We ran HSE06-D3(BJ)//r²SCAN+rVV10 on the etch step (*Si)SiF3 + HCl(g) → *SiH + SiClF3(g) (HCl breaking the last Si-Si back bond) on H/Si(111) at a coverage of one H on every top-layer Si atom (simulation cell of 1.15 nm²) (remark: not checked against measurements) and found that its adsorption energy of the pre-reaction complex (negative if exothermic) is -0.21 eV, its ΔE (separated reactants → separated products) is -0.49 eV, its adsorbed product complex energy with respect to the isolated reactants is -0.74 eV and its energy required to desorb the volatile reaction product is 0.25 eV.

When the etch step (*O)3SiCl + H2O(g) → (*O)3Si(OH) + HCl(g) (H2O replacing Cl) on α-cristobalite SiO₂(101) with 4.9 Cl atoms per nm² (surface area of 1.63 nm² per cell) is calculated with RPBE//r²SCAN+rVV10 (remark: not checked against measurements), the adsorption energy of the unreacted molecule (negative = exothermic) is 0.21 eV, the ΔE_rxn (separated reactants → separated products) is -0.16 eV, the final-state energy before desorption, relative to the separated reactants is -0.09 eV and the desorption energy of the gaseous reaction product is -0.07 eV.